DFT results

Compound	Symmetry	Method	Remark	Excess enthalpy over a mechanical mixture of Pm-3n Nb3Al and Pm-3n Nb3Sn [meV/atom]
AlNb6Sn	No. 200	DFT (LDA)	doubtful: it includes the strain energy of another functional's geometry	3.219